PBEsol+DMFT predicts that a neutral Hf vacancy (14-fold site) in Hf4FeZn3 (space group P4/mmm) (32-atom cell) has a maximum long-time d-shell magnetic moment in the paramagnetic phase of 0.373 Bohr magnetons and a maximum short-time (τ = 0) d-shell moment of 1.724 Bohr magnetons.
PBEsol+DMFT predicts that CaRhAsF (space group P4/nmm) has a maximum long-time d-shell magnetic moment in the paramagnetic phase of 0.109 Bohr magnetons, a maximum short-time (τ = 0) d-shell moment of 1.151 Bohr magnetons and a mass enhancement factor of 1.087.
PBEsol+DMFT predicts that phosphorus replacing arsenic (next to 6 Cr and 3 Ti) in TiCrAs (space group P-62m) (substitution level 1/9) has a maximum long-time d-shell magnetic moment in the paramagnetic phase of 0.346 Bohr magnetons and a maximum short-time (τ = 0) d-shell moment of 1.986 Bohr magnetons.
PBEsol+DMFT predicts that HfScMn4Al8 (space group P4/mmm) has a maximum long-time d-shell magnetic moment in the paramagnetic phase of 1.689 Bohr magnetons, a maximum short-time (τ = 0) d-shell moment of 2.506 Bohr magnetons and a mass enhancement factor of 3.048.
PBEsol+DMFT predicts that MnGaGe (space group P4/nmm) has a maximum long-time d-shell magnetic moment in the paramagnetic phase of 2.472 Bohr magnetons and a maximum short-time (τ = 0) d-shell moment of 2.943 Bohr magnetons.
PBEsol+DMFT predicts that Gd4MnFe3Si4 (space group I-42m) has a maximum long-time d-shell magnetic moment in the paramagnetic phase of 1.257 Bohr magnetons, a maximum short-time (τ = 0) d-shell moment of 2.252 Bohr magnetons and a mass enhancement factor of 1.570.
PBEsol+DMFT gives a 2D slab of ZrTiSe2Te2 (space group P2/m) (1 monolayer) a maximum long-time d-shell magnetic moment in the paramagnetic phase of 0.095 Bohr magnetons, a maximum short-time (τ = 0) d-shell moment of 1.498 Bohr magnetons and a mass enhancement factor of 1.103.
PBEsol+DMFT gives FeIrPt6 (space group C2/m) a maximum long-time d-shell magnetic moment in the paramagnetic phase of 2.822 Bohr magnetons and a maximum short-time (τ = 0) d-shell moment of 2.995 Bohr magnetons.
PBEsol+DMFT gives a sheet of FeMoO4Cl (space group P4/nmm) (1 layer) (remark: not the ground state) a maximum long-time d-shell magnetic moment in the paramagnetic phase of 4.641 Bohr magnetons and a maximum short-time (τ = 0) d-shell moment of 4.677 Bohr magnetons.
PBEsol+DMFT predicts that the (1 1 0) facet of Co2NiAg (space group P4mm) (3.7 Å thick layer) has a maximum long-time d-shell magnetic moment in the paramagnetic phase of 1.441 Bohr magnetons, a maximum short-time (τ = 0) d-shell moment of 1.810 Bohr magnetons and a mass enhancement factor of 4.388.
PBEsol+DMFT gives iridium replacing ruthenium (site 1 of 2) in Ba4LaRu3O12 (space group R-3m) (substitution level 1/6) (remark: not the ground state) a maximum long-time d-shell magnetic moment in the paramagnetic phase of 1.745 Bohr magnetons and a maximum short-time (τ = 0) d-shell moment of 2.214 Bohr magnetons.
PBEsol+DMFT predicts that phosphorus replacing sulfur (site 3 of 4) in ZrVS4 (space group Pc) (substitution level 1/16) has a maximum long-time d-shell magnetic moment in the paramagnetic phase of 1.191 Bohr magnetons and a maximum short-time (τ = 0) d-shell moment of 2.008 Bohr magnetons.
PBEsol+DMFT predicts that the (11-20) facet of RuCoPbO6 (space group P312) (5.0 Å thick layer) has a maximum long-time d-shell magnetic moment in the paramagnetic phase of 2.647 Bohr magnetons and a maximum short-time (τ = 0) d-shell moment of 2.854 Bohr magnetons.
PBEsol+DMFT predicts that Sc5CoAg4 (space group P4/mmm) has a maximum long-time d-shell magnetic moment in the paramagnetic phase of 0.410 Bohr magnetons, a maximum short-time (τ = 0) d-shell moment of 1.479 Bohr magnetons and a mass enhancement factor of 1.137.
PBEsol+DMFT gives tungsten replacing vanadium (site 2 of 4) in V3S5 (space group P-1) (substitution level 1/12) a maximum long-time d-shell magnetic moment in the paramagnetic phase of 1.928 Bohr magnetons and a maximum short-time (τ = 0) d-shell moment of 2.398 Bohr magnetons.
PBEsol+DMFT predicts that the (100) surface of ScZrTiAl (space group P4/nmm) (4.2 Å film) has a maximum long-time d-shell magnetic moment in the paramagnetic phase of 0.286 Bohr magnetons, a maximum short-time (τ = 0) d-shell moment of 1.684 Bohr magnetons and a mass enhancement factor of 1.089.